Calculated properties

otherwise H-terminated Ge(001)-(2×1), reaction GeCl3* + H* → GeCl2* + HCl(g) (elimination from an adsorbed fragment; the group's Cl leaves with the other site's H) at neighbouring atoms of two dimers in one row (Ge-GeCl3 and Ge-H), lateral cell area of 2.56 nm²; r²SCAN+rVV10 (remark: not checked against measurements; the path ends above the lowest product, and the step's own rise may be far lower; the path's product lies well above the lowest); overall barrier height, largest energy difference between any state and a later, higher one, counting desorption: 2.30 eV
Ru(10-10) with 1.1 F per nm² on its terrace, etch step *RuF4 + *F → RuF5(g) (the Ru is an adatom, and takes F from the terrace), 0.92 nm² cell; RPBE//r²SCAN+rVV10 (remark: not checked against measurements; its electronic state is in doubt; other bonds change too; r2SCAN+rVV10's magnetism here may be an artefact; the open-shell product is less sure); maximum energy climb along the path through desorption, from any state to a later one: 4.40 eV
outward diffusion of H at the Mo(100) surface, the most weakly bound atom of an adsorbed layer of 10.1 H atoms/nm² (8 per cell), with the others left on the surface, from its most stable site up to 2.15 Å deep to that on the surface; BEEF-vdW on rescaled rev-vdW-DF2 geometries (remark: not checked against measurements; the saddle leads to a state with another adatom moved); E_a (overall, without ZPE): 0.01 eV
outdiffusion of atomic nitrogen at the aluminum/ruthenium-terminated RuAl(110) surface, nitrogen overlayer of 5.3 atoms/nm² (4 per cell), most loosely bound atom migrating from its most stable interstitial site in the top 2.15 Å to its most stable adsorption site, others left adsorbed; RPBE on rescaled rev-vdW-DF2 geometries (remark: not checked against measurements); E_a (overall, without ZPE): 0.28 eV